Simulation summary

- O2 on clean Ru(0001) under +2% strain: PET-MAD (a learned potential) O2 dissociation barrier 0.00 eV, O2 dissociative adsorption energy -7.47 eV
- O2 on a one-atom-thick Cd overlayer on W(110) in the presence of 1/4 ML of O adatoms: the mean of r2SCAN and BEEF-vdW (remark: a saddle wasn't confirmed) O2 dissociation barrier 0.00 eV, O2 dissociative adsorption energy -3.29 eV, work function before O2 arrives 4.74 eV
- O2 on an Ir(111)-supported Zn monolayer with no preadsorbed species: PET-MAD (a learned potential) O2 dissociation barrier 0.00 eV, O2 dissociative adsorption energy -6.62 eV
- O2 on a monolayer of Re on Os(0001) at -0.8% strain, with oxygen at 3/4 ML: the mean of r2SCAN and BEEF-vdW (remark: a saddle wasn't confirmed) O2 dissociation barrier 0.22 eV, O2 dissociative adsorption energy -5.83 eV, work function before O2 arrives 6.36 eV
- O2 on Re(0001) with 3/8 ML of preadsorbed O away from the pair: PET-MAD (a learned potential) O2 dissociation barrier 0.00 eV, O2 dissociative adsorption energy -8.88 eV
- O2 on clean Co(0001) under +6% strain: the mean of r2SCAN and BEEF-vdW O2 dissociation barrier 0.00 eV, O2 dissociative adsorption energy -5.55 eV, work function before O2 arrives 4.65 eV
- O2 on Cu_ML/Ru(0001) (θ_O = 3/8 ML, O adjacent to the pair): PET-MAD (a learned potential) O2 dissociation barrier 0.00 eV, O2 dissociative adsorption energy -2.12 eV
- O2 on a one-atom-thick Zn overlayer on Os(0001) in the presence of 1/2 ML of O adatoms: PET-MAD (a learned potential) O2 dissociation barrier 0.00 eV, O2 dissociative adsorption energy -7.18 eV
- O2 on Ti(0001) with 3/8 ML of preadsorbed O away from the pair: r2SCAN (our DFT code, vacuum ang: 20) O2 dissociation barrier 0.00 eV, O2 dissociative adsorption energy -11.8 eV, work function before O2 arrives 4.34 eV
- O2 on (110)-oriented tantalum with an oxygen adlayer of 1/4 monolayer: BEEF-vdW (VASP, free layers: 2, layers: 4) O2 dissociation barrier 0.00 eV, O2 dissociative adsorption energy -8.99 eV, work function before O2 arrives 4.72 eV
- O2 on O-precovered 1 ML Os/Rh(111) (3/4 ML O, -2.5% strain): PET-MAD (a learned potential) O2 dissociation barrier 0.00 eV, O2 dissociative adsorption energy -4.34 eV
- O2 on a one-atom-thick W overlayer on Re(0001) in the presence of 3/4 ML of O adatoms: PET-MAD (a learned potential) O2 dissociation barrier 0.00 eV, O2 dissociative adsorption energy -9.95 eV
- O2 on Au(111) at +4% strain, bare: BEEF-vdW (Quantum ESPRESSO) O2 dissociation barrier 0.94 eV, O2 dissociative adsorption energy -0.608 eV, work function before O2 arrives 5.43 eV
- O2 on a monolayer of Au on Ta(110) at +8% strain, bare: BEEF-vdW (Quantum ESPRESSO) O2 dissociation barrier 0.28 eV, O2 dissociative adsorption energy -3.44 eV, work function before O2 arrives 4.43 eV